When an O atom (bonded to 2 In and 1 Ga at 1.84 to 2.14 Å) in a-InGaZnO₄ (defect-free, quenched sample 3) is calculated with r²SCAN with semicore states (remark: such values missed their lab check; a learned potential made the glass), the quadrupole coupling C_Q of ¹⁷O is 5.35 MHz.